adsorbed Ni(CH2CHCH2)2 on NiAl(110) (mixed Al/Ni termination, H precoverage 10.7 nm⁻²) (simulation cell of 0.94 nm² in the surface plane) was studied in rev-vdW-DF2 (remark: the layer rearranges into a higher form than its reference, and a lower one may exist), where its minimum bond length from adsorbed-species nickel to surface aluminum equals 2.43 Å, its nearest-neighbor distance from adsorbate Ni to surface Ni equals 2.57 Å, its minimum bond length from adsorbed-species carbon to surface aluminum equals 2.07 Å, its d_max(Ni-C) within the adsorbate equals 2.22 Å and its longest C-C bond length in the adsorbate equals 1.47 Å.
Within rev-vdW-DF2, Ni(CH2CHCH2)2 adsorbed on Al-terminated Ni2Al3(10-11) (remark: some starts fell apart, so it may be short-lived) is found to have a minimum bond length from adsorbed-species nickel to surface aluminum of 2.33 Å, a minimum bond length from adsorbed-species carbon to surface aluminum of 2.08 Å, a d_max(Ni-C) within the adsorbate of 2.25 Å and a longest C-C bond length in the adsorbate of 1.47 Å.